First-principles data

Q: What does WC give for FeCoNi2 in I4/mmm?
A: The magnetization M is 1.42 Bohr magnetons per atom.

Task: estimate the vdW-DF3-opt2 result for Sn2TiSe3Te3 in Cm.
Answer: calculated VBM–CBM gap 0.00 eV

Task: estimate the HSE result for LaCuGe in P-6m2.
Answer: electronic DOS in a window of about ±0.2 eV centered on the Fermi energy 0.409 states/eV per atom and average band velocity magnitude at EF 2.986 10⁵ m/s

Task: estimate the LDA result for Cd7BeS6Se2 in P3m1.
Answer: calculated VBM–CBM gap 0.48 eV